Simulation summary

Within PBEsol, an atomically thin sheet of BiInSe₃ is found to have an ionization potential of 5.62 eV. Within PBE+D3(BJ), GaSb (on the lattice of InSb) is found to have a G_VRH of 23.05 GPa, a Hill-averaged Young's modulus of 48.35 GPa, an elastic stiffness constant C11 of 42.16 GPa, an elastic stiffness constant C12 of 5.72 GPa, an elastic stiffness constant C44 of 26.98 GPa and an isotropic aggregate VP of 3.254 km/s. Experimentally, unstrained GaSb (sphalerite, F-43m) has a Young's modulus of 76 GPa. Experimentally, unstrained GaSb (zincblende, F-43m) has a shear modulus of 35.4 GPa (isotropic polycrystal average).